First-principles data

hexagonal Zr7Pt3(10-10) slab (P6_3mc, no. 186) by r²SCAN (remark: on (10−10), S nearest to Zr, H to Pt) -> dissociation barrier of adsorbed H2S (r2SCAN) 0.12 eV, r2SCAN saddle-point energy for H2S dissociation -0.961 eV